Computed values

- Li2BiAsO6 (P4/m), at 6 GPa: r²SCAN+rVV10 calculated band-gap energy 0.00 eV
- NbMoS3Se (P3m1), at 0.5 GPa: GFN1-xTB (tight binding) (remark: doubtful: it relaxed to a cell whose proportions differ from the given one's by over 8%) calculated band-gap energy 0.00 eV